Calculated properties

With mBEEF, we obtain for Cr1 Pt5 (space group P4/mmm) an electronic density of states near the Fermi level (within about 0.2 eV) of 1.130 states/eV per atom, a spin polarization near the Fermi level of 19.93 % and a highest spin moment of any atom of 2.725 Bohr magnetons. With TM, we obtain for Co3 Ni1 V2 (space group C2) an electronic density of states near the Fermi level (within about 0.2 eV) of 1.250 states/eV per atom, a spin polarization near the Fermi level of -28.75 % and a highest spin moment of any atom of 1.177 Bohr magnetons. Calculations on MoP2 (space group C2/m) (+2.4% uniaxial strain along [001], other dimensions held) with DFT-LDA yield an electronic density of states near the Fermi level (within about 0.2 eV) of 0.220 states/eV per atom, an energy relative to the unstrained structure of 9.799 meV/atom and a σ (uniaxial, tension positive) of 9.058 GPa. Calculations on Au1 Mg1 Sc1 (space group P-62m) with HSE06 hybrid DFT yield an electronic density of states near the Fermi level (within about 0.2 eV) of 0.716 states/eV per atom. Calculations on HfSn2S2Te2Se2 (space group C2/m) with rev-vdW-DF2 yield an electronic density of states near the Fermi level (within about 0.2 eV) of 0.266 states/eV per atom. With vdW-DF-C09, we obtain for Cu2 Pt1 Sc2 (space group I4/mmm) (-0.8% uniaxial strain along [110]) an electronic density of states near the Fermi level (within about 0.2 eV) of 0.390 states/eV per atom. With SOGGA, we obtain for Al4 Ca1 Ir1 Si2 (space group P4/mmm) (+1.2% shear strain between [100] and [001]) an electronic density of states near the Fermi level (within about 0.2 eV) of 0.201 states/eV per atom, an energy relative to the unstrained structure of 0.491 meV/atom and a stress in shear of 0.736 GPa. Calculations on Ag3 Pd2 Sn1 (space group C2) (at 10 GPa) with r2SCAN meta-GGA yield an electronic density of states near the Fermi level (within about 0.2 eV) of 0.304 states/eV per atom. Calculations on Au2 In2 Sb1 (space group P-3m1) with r2SCAN+D3(BJ) (remark: doubtful) yield an electronic density of states near the Fermi level (within about 0.2 eV) of 0.359 states/eV per atom. Calculations on Au2 Ga2 Sr1 (space group P4/nmm) with DFT-LDA yield an electronic density of states near the Fermi level (within about 0.2 eV) of 0.433 states/eV per atom. With r2SCAN meta-GGA, we obtain for Ge2 In1 Te3 (space group Immm) (+3% biaxial strain in the (001) plane) an electronic density of states near the Fermi level (within about 0.2 eV) of 0.386 states/eV per atom and an average in-plane stress (σ_xx + σ_yy)/2 (tensile > 0) of 2.469 GPa. With AM05, we obtain for LaLuSbBi (space group R3m) an electronic density of states near the Fermi level (within about 0.2 eV) of 0.164 states/eV per atom and an avg. Fermi velocity v_F of 5.854 10⁵ m/s. Calculations on Al3 As2 Sb1 (space group P-3m1) with r2SCAN meta-GGA yield an electronic density of states near the Fermi level (within about 0.2 eV) of 0.292 states/eV per atom. With r2SCAN meta-GGA, we obtain for F6 In1 Mo1 Na1 (space group P312) (remark: doubtful: the cell isn't fully relaxed) an electronic density of states near the Fermi level (within about 0.2 eV) of 0.598 states/eV per atom, a spin polarization near the Fermi level of 100 % and a highest spin moment of any atom of 1.790 Bohr magnetons. Calculations on Mn3N (space group P6322) with r2SCAN meta-GGA yield an electronic density of states near the Fermi level (within about 0.2 eV) of 0.365 states/eV per atom, a spin polarization near the Fermi level of 15.85 % and a highest spin moment of any atom of 3.113 Bohr magnetons. Calculations on Co1 Mn1 Sn1 (space group I4mm) with DFT (PBEsol) yield an electronic density of states near the Fermi level (within about 0.2 eV) of 1.022 states/eV per atom, an avg. Fermi velocity v_F of 2.672 10⁵ m/s, a spin polarization near the Fermi level of -51.11 % and a highest spin moment of any atom of 3.135 Bohr magnetons. With r2SCAN meta-GGA, we obtain for Tl2IrBr5 (space group P4/mmm) (remark: doubtful: the cells may be in different spin or electronic states, so their differences needn't come from the stated change) an electronic density of states near the Fermi level (within about 0.2 eV) of 0.604 states/eV per atom. Calculations on Co1 Ni2 Pt1 Si5 (space group Imm2) (+1.5% biaxial strain in the (001) plane) with TM yield an electronic density of states near the Fermi level (within about 0.2 eV) of 0.397 states/eV per atom. With v2-sregTM, we obtain for Ag1 F1 La1 Sb1 (space group P4/nmm) (on the lattice of LaAgAsF) an electronic density of states near the Fermi level (within about 0.2 eV) of 0.040 states/eV per atom. With DFT (PBEsol), we obtain for Au2 Ni4 Pt1 (space group Cmmm) an electronic density of states near the Fermi level (within about 0.2 eV) of 1.345 states/eV per atom, a spin polarization near the Fermi level of -63.64 % and a highest spin moment of any atom of 0.607 Bohr magnetons. With HSE03, we obtain for Ni7 Pd3 (space group C2/m) an electronic density of states near the Fermi level (within about 0.2 eV) of 0.362 states/eV per atom, a spin polarization near the Fermi level of -43.60 % and a highest spin moment of any atom of 1.182 Bohr magnetons. Calculations on Co1 Hf1 Ni1 Si3 (space group R3m) (+1% biaxial strain in the (0001) plane) with DFT-LDA yield an electronic density of states near the Fermi level (within about 0.2 eV) of 0.367 states/eV per atom. Calculations on Ag4 Ba2 Ge3 In1 (space group P-4m2) with MS-B86bl yield an electronic density of states near the Fermi level (within about 0.2 eV) of 0.468 states/eV per atom. Calculations on Co2 Cu1 Ti3 (space group P4/mmm) with HSE06 hybrid DFT yield an electronic density of states near the Fermi level (within about 0.2 eV) of 0.847 states/eV per atom.